Computed values

Q: What does hybrid DFT (HSE06) give for rhombohedral Cd1 Mg1 O5 Zn3 in R3m, no. 160?
A: The calculated band gap is 2.03 eV.

Q: What does DFT (PBEsol) give for tetragonal Au1 Sc1 Zn1 Zr1 in P4mm, no. 99?
A: The calculated band gap is 0.00 eV.

Q: What does HSE12s+SOC give for hexagonal Al3 Cu2 Ni1 Zr3 in P-62m, no. 189?
A: The density of states within about 0.2 eV of the Fermi level is 0.305 states/eV per atom.

Task: estimate the DFT (PBEsol) result for Au2HgSnTeSe3 in Cm.
Answer: volume 28.0 Å³/atom